First-principles data

- thermal atomic layer deposition of Mo on Mo(110) from MoCl5 and SiH4, with MoCl5 dosed first, doses: 10 Pa for 2 s then 100 Pa for 10 s, with 5 s purges: a mean-field microkinetic model on RPBE//rev-vdW-DF2 (worse than guessing on published processes) (remark: this model missed its lab check; some by-products' volatility is assumed; self-limited growth) net Mo GPC at 100 °C 0.52 atoms/nm², net Mo GPC at 200 °C 0.46 atoms/nm², net Mo GPC at 300 °C 0.39 atoms/nm², net Mo GPC at 400 °C 0.25 atoms/nm²